Simulation summary

Q: What does DFT (r2SCAN) give for Ti substituting for Sc in ScZrRh2 (space group P4/mmm) (1 in 8)?
A: The density of electronic states g(E) within roughly 0.4 eV on either side of the Fermi level is 0.761 states/eV per atom.

Task: estimate the TASK result for Sc2CrH6 (space group Fm-3m).
Answer: calculated max. energy gap near EF 0.938 eV and calculated E_gap (HOMO-LUMO) 0.938 eV

Q: What does DFT (PBEsol) give for a (110)-oriented CuMoO4 surface (space group #63) (thickness t = 9.6 Å) (remark: doubtful: differences from other cells or methods may come from unequal k-meshes, smearings or other settings)?
A: The largest on-site spin moment is 0.325 μ_B.

Task: estimate the LC-ωPBE result for Zn4SSe3 (space group Cm).
Answer: lowest photon energy hν with α ≥ 10 μm⁻¹ 7.725 eV, power reflection coefficient at 589 nm 11.58 %, real refractive index (589 nm) 2.031, absorption index k at 589 nm 0.000, real refractive index (193 nm) 2.342 and absorption index k at 193 nm 0.000

Task: estimate the PET-OMat-S (machine-learned potential) result for BiNb4Sb3Si4 (space group #107).
Answer: E_form -0.4 eV atom⁻¹

Q: What does PET-OMat-S (machine-learned potential) give for Pb5SnSeS5 (space group Pm)?
A: The E_form is -0.5 eV atom⁻¹.

Task: estimate the TM result for a neutral N vacancy defect in Mo2N3Ta (space group #162) (36-atom cell, chemical potentials of the pure elements) (remark: doubtful: it includes the strain energy of another functional's geometry).
Answer: defect formation energy 2.3 eV

Task: estimate the SCAN+rVV10 result for Al4CaPt (space group #11).
Answer: density of electronic states g(E) within roughly 0.4 eV on either side of the Fermi level 0.304 states/eV per atom

Task: estimate the r2SCAN+SOC result for La2MgN2 (space group #139) (remark: doubtful: it includes the strain energy of another functional's geometry).
Answer: E_form -1.2 eV atom⁻¹

Q: What does AM05 give for the (110) surface of TiCoNiGa (space group F-43m) (8.2 Å film)?
A: The E_vac − EF is 4.1 eV.

Q: What does SOGGA give for a (110) film of BaVS3 (about 11 Å thick, with O for the outermost S)?
A: The E_vac − EF is 3.1 eV.

Q: What does r2SCAN+rVV10 give for neutral interstitial P in MoP2Pd (space group #194) (supercell size: 32 atoms)?
A: The density of electronic states g(E) within roughly 0.4 eV on either side of the Fermi level is 0.321 states/eV per atom.